Computed values

Sc2TiGaO (space group No. 123) by LDA+U+SOC => density of states N(E) averaged over approximately E_F ± 0.2 eV 0.589 states/eV per atom, largest on-site spin moment 0.689 μ_B, maximum magnitude of the site-projected orbital moment 0.039 μ_B
AgCuZn2 (space group No. 194) by HLE17 => density of states N(E) averaged over approximately E_F ± 0.2 eV 0.325 states/eV per atom
beta-Ti3Au by HSE12s+SOC => density of states N(E) averaged over approximately E_F ± 0.2 eV 0.676 states/eV per atom
NbMo2Si6 (space group C222) by DFT-LDA => density of states N(E) averaged over approximately E_F ± 0.2 eV 0.287 states/eV per atom
TiPtS2Se2 (space group No. 164), pressurized to 4.5 GPa by GFN1-xTB (tight binding) (remark: doubtful: it relaxed to a cell whose proportions differ from the given one's by over 8%) => density of states N(E) averaged over approximately E_F ± 0.2 eV 1.164 states/eV per atom
Hf2O (space group No. 58) by r²SCAN+SOC => density of states N(E) averaged over approximately E_F ± 0.2 eV 0.263 states/eV per atom
NbRu2Cu (space group No. 123) by GGA-PBEsol => density of states N(E) averaged over approximately E_F ± 0.2 eV 1.001 states/eV per atom, mean magnitude of the group velocity on the Fermi surface 3.190 10⁵ m/s, G_VRH 110.3 GPa, E_VRH 289.7 GPa, C11 373.9 GPa, C12 171.1 GPa
Cd5SSe2Te2 (space group No. 107) by vdW-DF-C09 => density of states N(E) averaged over approximately E_F ± 0.2 eV 0.258 states/eV per atom
LaAu4 (space group I4/mmm) by optB86b-vdW => density of states N(E) averaged over approximately E_F ± 0.2 eV 0.352 states/eV per atom
Ti3W5 (space group No. 5) by DFT-LDA => density of states N(E) averaged over approximately E_F ± 0.2 eV 0.964 states/eV per atom
TaAl2 (space group Cmmm) by MN15-L => density of states N(E) averaged over approximately E_F ± 0.2 eV 0.421 states/eV per atom
Pd2CuAs (space group No. 225) by SCAN => density of states N(E) averaged over approximately E_F ± 0.2 eV 0.382 states/eV per atom, mean magnitude of the group velocity on the Fermi surface 6.960 10⁵ m/s